transition-state theory on optB88-vdW//r2SCAN+rVV10 gives the reaction O-H* + Mo(NMe2)4 → O-Mo(NMe2)3* + HNMe2 (Mo(NMe2)4 = tetrakis(dimethylamido)molybdenum) on amorphous SiO2 with a methylated surface, used as a model of SiOCH, having 2.8 Si-CH3 and 1.4 OH per square nanometer (1.45 nm² slab cell, gas phase at 10 Pa) (remark: r2SCAN+rVV10 missed its lab check on sticking probabilities; its electronic state is in doubt; one patch of a glass that a learned potential made; the slab may have a lower form) a base-10 logarithm of the per-site net rate in s⁻¹ at 150 °C, assuming no competing reactions of 4.2, a base-10 logarithm of the per-site net rate in s⁻¹ at 250 °C, assuming no competing reactions of 4.1, a base-10 logarithm of the per-site net rate in s⁻¹ at 350 °C, assuming no competing reactions of 4.1 and a base-10 logarithm of the per-site net rate in s⁻¹ at 450 °C, assuming no competing reactions of 4.0.
transition-state theory on optB88-vdW//r2SCAN+rVV10 gives the reaction Mo(CO)6 → MoC6O6(NH2)* (in which the surface's Si-N bond parts, with what it took from the surface in brackets) at a full inhibitor layer of pivalic acid (bound by tBuCOOH + NH2* → C5H9O2* + NH3; 3.4 per nm²), less one molecule per cell, on amorphous Si3N4 surface with 4.3 NH2 nm⁻² and 4.3 NH nm⁻² (1.16 nm² slab cell, gas phase at 10 Pa) (remark: not checked against measurements; its edge-sharing tetrahedra may be unusually reactive; one patch of a glass that a learned potential made; the product can fall back, so it assumes a further step that takes 1 s; the slab has a lower form; with estimated vibrations) a base-10 logarithm of the per-site net rate in s⁻¹ at 150 °C, assuming no competing reactions of -20.4, a base-10 logarithm of the per-site net rate in s⁻¹ at 250 °C, assuming no competing reactions of -18.2 and a base-10 logarithm of the per-site net rate in s⁻¹ at 350 °C, assuming no competing reactions of -17.4.
transition-state theory on r2SCAN+rVV10 predicts that the reaction Ta(NMe2)5 → C10H29N5Ta* + H* (by C-H scission; Ta(NMe2)5 = pentakis(dimethylamido)tantalum) at a full inhibitor layer of aniline (bound by aniline → C6H6N* + ½ H2; 1.9 per nm²), less one molecule per cell, on clean ruthenium (0001) surface (1.57 nm² slab cell, gas phase at 10 Pa) (remark: not checked against measurements; assumes that the H is carried off; with estimated vibrations) has a base-10 logarithm of the per-site net rate in s⁻¹ at 150 °C, assuming no competing reactions of 4.1, a base-10 logarithm of the per-site net rate in s⁻¹ at 250 °C, assuming no competing reactions of 3.7 and a base-10 logarithm of the per-site net rate in s⁻¹ at 350 °C, assuming no competing reactions of 2.3.